Compound  Space group  Case  Method  Remark  Calculated E_gap [eV]
Ba2OHI  C2/m  -  LDA  -  2.87
Au3Al2  R-3m  (0001) surface, 10.3 Å film  r²SCAN  -  0.00
rhombohedral CuFeSb  R3m  -  PBEsol+DMFT  -  0.00
cubic CoIrSiTi  F-43m  (110) face, 6.3 Å thick  r²SCAN  not the ground state  0.00